Computed values

compound, system, method, remark, Bader charge of the attacked La [e], Bader charge of the leaving O [e]
La₂Si₂O₇ in non-crystalline form, "reaction La-O + HCl → La-Cl + H-O of one molecule with one La-O bond, at one 2.46 Å bond picked as typical, with the attacked La bonded to 6 O, and the leaving O to 1 Si and 2 La at angles of 120° and 132° to the bond, before the molecule comes", r²SCAN+rVV10, a learned potential made the glass, 2.26, -1.54